Calculated properties

[GGA-PBEsol] Rh (Fm3̄m, cubic), random distribution of W on the Rh sublattice, 12.0 defects per 100 lattice sites: atomic RMSD from ideal lattice sites = 0.04 Å, maximum principal strain of any cell against the equal-volume ideal crystal, uncertainty up to 2 percentage points = 0.1 %